Simulation summary

* Al4InP3Sb2 (space group Cm): DFT-HSE06 (remark: doubtful: it includes the strain energy of another functional's geometry) ΔH_mix relative to In5P3Sb2 (Cm) and Al5P3Sb2 (Cm) 10.30 meV/atom